Calculated properties

PBEsol with spin-orbit coupling run on CuInP2S6 (monolayer, structure type CuInP2S6), with -2% strain applied biaxially, initialized polar and then relaxed, upward dipole (remark: not checked against measurements) finished: valence band edge Ev at the zone centre relative to the vacuum above the top surface = -5.644 eV, E_CBM(Γ) − E_vac (top side) = -3.850 eV